compound, case, theory, remark, segregation energy from a substitutional site in bulk Au (negative if bound) [eV]
S segregated at the Σ5 (310)[001] symmetric tilt grain boundary in fcc Au, "segregation site: most compressed Au, boundary area per solute atom = 0.54 nm²", r2SCAN, this method missed its lab check, -0.34